First-principles data

| Compound | Symmetry | System | Method | Remark | Result |
|---|---|---|---|---|---|
| amorphous SiO2 with 4.1 OH per nm² | - | band of the O-H stretch of hydrogen-bonded OH bonded to Si (the 2nd highest in wavenumber of 3 such; one mode per cell) at the reacting site after the step O-H* + SiMe3(NEt2) → O-SiMe2(NEt2)* + CH4, 1.5 nm² cell | r²SCAN+rVV10 | such values missed their lab check in r2SCAN+rVV10; one small patch, and a learned potential made the glass; the product may have lower forms | ν̃_harm 3371 cm-1; harmonic frequency with H replaced by D 2458 cm-1 |
| the gas-phase reaction WCl5 + SiH3OH → W(OSiH3)Cl4 + HCl | - | second reactant: a molecular model of a lone silanol, in its smallest model; surface modeled: silica | PBE0-D3(BJ)//ωB97X-D3(BJ) | not checked against measurements; strong spin-orbit coupling is left out | H(TS) − H(separated reactants) at 298 K on the doublet (S = 1/2) surface -9.2 kJ/mol |
| monoclinic HfO₂ | P2₁/c | substitutional Os on the Hf site, spin-1/2 center with charge -1 and roughly C1 symmetry | DD-PBE0 on HSE06 geometries | - | spin population summed over all Hf atoms 0.01 electrons; spin population summed over all O atoms 0.17 electrons; spin population summed over all Os atoms 0.81 electrons |
| ZnO | P6₃mc | wurtzite-type, uniaxial tension along [21̄1̄0] superimposed on a constant 8 GPa hydrostatic pressure, other stresses relaxed, stress and strain excluding the hydrostatic preload | r2SCAN meta-GGA | - | ε_trans (⊥ load, ⊥ [0001]) at ε_axial = +13.1% -8.3 %; ε_trans (⊥ load, ⊥ [0001]) at ε_axial = +13.8% -8.9 %; ε_trans (⊥ load, ⊥ [0001]) at ε_axial = +15% -9.7 %; ε_trans (⊥ load, ⊥ [0001]) at ε_axial = +17.5% -11.6 % |
| interstitially incorporated Mn in amorphous HfSiO₄ | - | Fermi energy at midgap | DD-PBE0 on r²SCAN geometries | not checked against measurements; a learned potential made the glass | ground-state charge state 2 e |
| C | Fd3̄m | substitutional Ca, defect conc. 1E20/cm³, charge 0 | r²SCAN + T-matrix and Boltzmann transport | this method missed its lab check; rough, as its electronic state depends on the k-points; sensitive to a small gap between the defect's levels | average mass-only phonon-defect scattering rate at 4 THz 0.27 ns⁻¹; average mass-only phonon-defect scattering rate at 6 THz 1.7 ns⁻¹; average mass-only phonon-defect scattering rate at 8 THz 8.1 ns⁻¹; average mass-only phonon-defect scattering rate at 12 THz 160 ns⁻¹; average mass-only phonon-defect scattering rate at 16 THz 130 ns⁻¹; average mass-only phonon-defect scattering rate at 24 THz 70 ns⁻¹ |
| amorphous Ga-Zn mixed oxide with a molar Ga-to-Zn ratio of 2:1 | - | Ga atom (bonded to 4 O; 3.65 Å from the defect) at an O vacancy holding two H (charge 0; as two H on metals; the missing O was bonded to 2 Ga and 2 Zn; nearest metals Ga at 2.2 Å, Ga at 2.4 Å, Zn at 2.5 Å, Zn at 2.6 Å and Ga at 3.6 Å) | HSE06 on r²SCAN geometries | such values missed their lab check; a learned potential made the glass | ⁷¹Ga quadrupolar coupling constant C_Q -15.5 MHz |
| w-AlN | - | substitutional C on the N site paired with substitutional B on the Al site, charge +2, spin 1/2, about Cs symmetry, nucleus: Al with 4 N at 1.86 to 2.02 Å, 3.13 Å from the atom with the most spin, mean of 2 alike | HSE06 hybrid DFT | - | ²⁷Al CQ 7.62 MHz; electric field gradient asymmetry parameter 0.59; net unpaired spin inside the atomic Voronoi polyhedron 0.016 electrons; net s-electron spin within the atom's projector augmented-wave sphere 0.004 electrons; spin-up minus spin-down p occupation in the atom's PAW sphere 0.007 electrons; integrated d spin density inside the atomic PAW sphere 0.002 electrons |
| vapor-phase elimination of atomic F from MoF₅(NiPr₂) to give MoF₄(NiPr₂) | - | - | ωB97M-V//ωB97X-D3(BJ) | not checked against measurements | bond dissociation energy (BDE) at 0 K 3.16 eV |
| beta-Si₃N₄ | - | substitutional Se on the N site, charge +2, spin 1/2, on the N site with 3 Si at a mean 1.73 Å, about C3h symmetry, nucleus: N with 3 Si at 1.73 Å, 5.76 Å from the atom with the most spin, mean of 2 alike | r²SCAN on HSE06 geometries | in a test radical the isotropic part was over 25% off the all-electron value | a_iso(¹⁴N) 1.20 MHz; dipolar hyperfine coupling T of ¹⁴N (A∥ = A_iso + 2T) 0.93 MHz |
| OSG (SiCOH) with one methyl group per three Si atoms (modeled as Si₃₀C₁₀O₅₅H₃₀) | - | reaction Si-CH3 + HBr → Si-Br + CH4 of one molecule with one Si-CH3 bond, attack at the Si of one SiO3C1 unit, 1.83 Å bond taken as typical, leaving C attached to 3 H and 1 Si at 110°, 110° and 112° to this bond | PBE0-D3(BJ) on r²SCAN+rVV10 geometries | the same calculation in r2SCAN+rVV10 missed its lab check on reaction energies; the glass is a bond-switching model | final-state energy relative to the free reactant molecule and pristine glass (by-product in the gas phase, negative if exoergic) -0.92 eV |
| wurtzite Zn₀.₆₇Mg₀.₃₃O with 4.17% Be on the cation sublattice | - | zero stress, one Zn₃₀Mg₁₆Be₂O₄₈ special quasirandom structure (SQS) | r2SCAN meta-GGA | the same calculation in r2SCAN+rVV10 missed its lab check | optical dielectric constant normal to the c-axis 3.58; ε∞,∥ 3.65 |